DFT results

| crystal | system | method | result |
|---|---|---|---|
| antipolar orthorhombic (Pbca) Hf0.5Zr0.5O2 with La on 6.25% of the cation sites and Ta on 6.25% of the cation sites | clamped to the polar phase's (001) plane at 0% biaxial strain, in its own lowest orientation, one quasi-random Hf14Zr14La2Ta2O64 cell | r2SCAN+rVV10 | ECN(La) 6.9; mean bond distance of La to its bonded neighbours 2.373 angstrom; ECN(Hf) 6.8; mean bond distance of Hf to its bonded neighbours 2.137 angstrom; ECN(Zr) 6.8; mean bond distance of Zr to its bonded neighbours 2.150 angstrom |
| polar orthorhombic (Pca21) ZrO2 with La on 6.25% of the cation sites and compensating vacancies on 1.56% of the O sites | clamped to the polar phase's (111) plane at +1% biaxial strain, in its own lowest orientation, one quasi-random Zr30La2O63 cell | r2SCAN+rVV10 | ECN(La) 6.6; mean bond distance of La to its bonded neighbours 2.404 angstrom; ECN(Zr) 6.5; mean bond distance of Zr to its bonded neighbours 2.149 angstrom; ECN(O) 3.3; mean bond distance of O to its bonded neighbours 2.154 angstrom |